formula	symmetry	theory	density [g/cm^3]	energy above the lowest-energy combination of other phases [meV atom⁻¹]	cohesive energy (E_coh) [eV/atom]	DOS(E_F) [per eV per atom]	experiment
La5Tl2	I4/mmm	DFT-PBE	7.73	24	3.85	1.28	-
LaLu₂Cu₄	Immm, #71	DFT (r2SCAN)	8.74	32	4.23	0.68	-
BiSb	R3m, #160	r²SCAN+rVV10	8.28	-9	2.69	0.02	BiSb (R-3m): density = 8.392 g/cm³ (284.15 K, specific gravity of Bi-Sb alloy)
NbRh₄	R-3m, #166	DFT-PBE	11.31	354	6.05	1.43	-